Simulation summary

At the PBEsol on HSE06 geometries level, the arsenic-tin pair (AsGa–SnGa) in zinc-blende GaAs (space group F4̄3m) (charge 0, spin 1/2, about Cs symmetry, nucleus: As with 2 Ga at 2.45 Å and 1 Sn at 2.57 Å, 3.24 Å from the atom with the most spin) shows a C_Q(⁷⁵As) of 86.6 MHz and a Voronoi atomic spin population ρ of 0.030 electrons.